## zinc-blende AsGa, gallium-site vanadium, charge -1, spin 3/2, about C3v symmetry, nucleus: V with 4 As at 2.50 to 2.51 Å, part of the defect and with the most spin
PBEsol on HSE06 geometries results
remark: not checked against measurements
⁵¹V quadrupolar coupling constant: 4.85 MHz

## bare Co(0001), band of the bend of CH bonded to two C and two Co (the lower in wavenumber of 2 such; one mode per cell) at the reacting site after the step aniline → NHPh* + H* (aniline dissociates at a bond to H), 0.8 nm² cell
r²SCAN+rVV10 results
remark: the product may have lower forms
contribution of the assigned motion to the band: 64 %

## bare p(2×2) reconstruction of Ge(100), dimers buckled, reaction InMe3 → InMe2* + Me* (dissociative adsorption), surface cell area 1.28 nm²
r²SCAN+rVV10 results
remark: not checked against measurements
E(product) − E(separated reactants): -2.38 eV
product energy referenced to the separated reactants, at the energetically preferred site found: -2.52 eV

## Hf0.5Zr0.5O2/SiO2 on Si(001), Si atom (bonded to 1 O at 1.70 Å and 2 Si at 2.42 to 2.43 Å; 0.0 Å from the defect's centre; 0.1 Å into the Si from the Si/SiO2 interface at the channel's lower face) at a Si dangling bond (backed by two Si and one O) (charge -1; 0.1 Å into the Si from the Si/SiO2 interface at the channel's lower face) in a stack
HSE06 results
remark: one small model of the interface
net charge on Si from ground-state IAO population analysis: 0.20 e

## reaction Al(C2H5)(dmap)* → Al(C2H5)* + dmap* on Al-terminated Ni2Al3(10-11), dmap: 1-dimethylamino-2-propoxide
harmonic transition-state theory on optB88-vdW//rev-vdW-DF2 results
remark: the same calculation in rev-vdW-DF2 missed its lab check on barriers; DFT didn't follow the whole path
log₁₀ of the forward rate constant kf (s⁻¹) at 200 °C: 4.5
log₁₀ of the forward rate constant kf (s⁻¹) at 300 °C: 6.0
log₁₀ of the forward rate constant kf (s⁻¹) at 400 °C: 7.0
lg(k_rev/s⁻¹) at 300 °C, site-normalised, unit coverages: 4.5

## O interstitial near the Al2O3/Al0.25Ga0.75N(0001) interface, 0.9 Å into the amorphous Al2O3 from interface 1, the Ga face, (0001), of Al0.25Ga0.75N against Al2O3, bonded to 3 Al at charge +1, bonded to 3 Al at charge -2
TASK results
remark: one site in one model; shallow levels aren't counted; the defect moves or rebonds away from this site; its depth differs with its charge
equilibrium charge state with EF = E_VBM of Al0.25Ga0.75N: 1 e
charge state with the lowest formation energy for EF at the CBM of Al0.25Ga0.75N: -2 e

## the aqueous half-reaction [VO2F3]²⁻ + H⁺ + e⁻ ⇌ [VOF3(OH)]²⁻
PBE0-D3(BJ)/SMD//B3LYP-D4 with 12 explicit outer waters results
remark: the method's mean absolute error on like measurements is 0.19 V
E⁰ vs. standard hydrogen electrode: 0.84 V

## O-vacancy defect near the interface of an amorphous La2O3 film on amorphous HfO2, 4.1 Å from interface 2 in a-HfO2, coordinated by 3 Hf
r2SCAN results
remark: one site in one model; a nearby site is lower; a lower state of another sort isn't counted; a lower structure may be missing; the same calculation in HSE06 missed its lab check
Fermi level above the amorphous La2O3 VBM at which charge states +2 and +1 have equal formation energy: 2.17 eV